Simulation summary

Calculations on an O atom (bonded to 3 Ga; 3.79 Å from the defect) at interstitial H (charge -1; as a hydroxyl; nearest metals Ga at 2.5 Å, Ga at 2.5 Å, Zn at 2.6 Å, Zn at 2.7 Å and Ga at 3.1 Å) in amorphous Ga-Zn mixed oxide with a molar Ga-to-Zn ratio of 2:1 with r²SCAN (remark: such values missed their lab check; a learned potential made the glass; metals trap two of the electrons, and in HSE06 such forms are almost never as stable as charge +1; includes a lasting rearrangement of the glass) yield a C_Q(¹⁷O) of 5.54 MHz and a quadrupole asymmetry parameter η of 0.63.